First-principles data

orthorhombic copper germanate, Te-on-Cu substitution (TeCu), 1 of 8 replaced | r2SCAN+D3(BJ)-ATM (remark: not the ground state) | substitutional energy 2.28 eV
LiNbO3-type ZnGeO3 (R3c), Rh substituting for Zn, 1 in 8 | PBEsol | substitutional energy 3.25 eV
Hf2MnB2 (P4/mbm), Re substituting for Mn, 1 in 6 | HSE06 | substitutional energy -2.10 eV
tetragonal FePt₂Ni (P4/mmm, tetragonal), In-on-Fe substitution (InFe), 1 of 8 replaced | MACE-MPA-0 (machine-learned potential) | substitutional energy -0.19 eV
cubic CaLaAuZn (F-43m, cubic), Ag-on-Au substitution (AgAu), 1 of 8 replaced | MACE-MPA-0 (machine-learned potential) | substitutional energy 0.98 eV
T′-phase lanthanum cuprate, Nb-on-La substitution (NbLa), 1 of 10 replaced | vdW-DF3-opt2 (remark: doubtful: it includes the strain energy of another functional's geometry) | substitutional energy 0.71 eV
trigonal Pt₂Ge (P31m, trigonal), Rh-on-Ge substitution (RhGe) (site 1 of 2), 1 of 9 replaced | optB88-vdW (remark: doubtful: it includes the strain energy of another functional's geometry) | substitutional energy 1.99 eV
rhombohedral Zr₂Al₂Si₂C₅ (R-3m, rhombohedral), Ge-on-C substitution (GeC) (4-fold site), 1 of 15 replaced | r2SCAN+D3(BJ) | substitutional energy 4.84 eV
ZrSSe (Pm), Ta substituting for Zr (next to 4 S and 2 Se), 1 in 8 | r2SCAN+D3(BJ)-ATM | substitutional energy 2.29 eV
tetragonal Ga₂Se₂Te (I4₁md, tetragonal), Al-on-Ga substitution (AlGa), 1 of 12 replaced | PET-OMat-S (machine-learned potential) | substitutional energy -0.56 eV
hexagonal Mg₃Y₃CuZnAl (P-6, hexagonal), Lu-on-Y substitution (LuY), 1 of 9 replaced | HSE06 (remark: doubtful: it includes the strain energy of another functional's geometry) | substitutional energy 0.17 eV
monoclinic FeCo₂InN (P2/m, monoclinic), Cr-on-Co substitution (CrCo), 1 of 12 replaced | mBEEF (remark: doubtful: it includes the strain energy of another functional's geometry) | substitutional energy -0.21 eV
orthorhombic Ca₅Ge₃H (Fmmm, orthorhombic), Si-on-Ge substitution (SiGe) (9-fold site), 1 of 12 replaced | PBEsol | substitutional energy 0.36 eV
trigonal Cd₃Zn₅S₆Te₂ (P3m1, trigonal), P-on-S substitution (PS) (site 2 of 6), 1 of 18 replaced | r2SCAN | substitutional energy 2.22 eV
tetragonal AlNbO₄ (aluminum niobate) (I4₁md, tetragonal), Cd-on-Al substitution (CdAl), 1 of 6 replaced | PBEsol | substitutional energy 6.91 eV
trigonal Pd₂TlSe₃ (P-3m1, trigonal), Cu-on-Pd substitution (CuPd) (6-fold site), 1 of 12 replaced | r2SCAN | substitutional energy 1.18 eV